formula, system, theory, remark, deformation energy of the surface [eV], deformation energy of the adsorbate [eV], interaction energy of the deformed adsorbate and surface [eV], nonlocal dispersion term of the adsorption energy [eV]
SiMe3(NMe2) adsorbed on α-quartz SiO2(0001) with 9.7 geminal silanols per nm², "coverage 0.70 per nm², intact", r2SCAN+rVV10, -, 0.56, 0.06, -1.43, -0.35
Mo(CO)6 on clean Si(100)-p(2×2) with buckled dimers, "coverage 0.85 per nm², intact", r2SCAN+rVV10, "at best metastable, as a reacted form is lower in r2SCAN+rVV10", 0.46, 2.39, -3.53, -0.45
"HNMe2 adsorbed on fluorinated monoclinic HfO2(001), with 7.6 bridging F per nm²", "coverage 0.95 per nm², intact", r2SCAN+rVV10, "one of several forms of this termination; the surface is metastable, as it has a lower form", 0.32, 0.04, -2.16, -0.33
"1,2,4-triazole adsorbed on amorphous Al2O3 with 7.2 OH per nm²", "coverage 0.90 per nm², intact", r2SCAN+rVV10, "one small patch, and a learned potential made the glass; the surface is metastable, as it has a lower form", 0.67, 0.08, -2.30, -0.25
"AlEt3 adsorbed on hydroxylated anatase TiO2(001), with 4.7 terminal OH per nm²", "coverage 0.78 per nm², intact", r2SCAN+rVV10, the real surface's reconstruction is left out, 0.27, 0.36, -2.11, -0.44